Calculated properties

With r2SCAN, we obtain for PbGaO(BO3) (Pnma) an effective mass of electrons of 0.86 m0.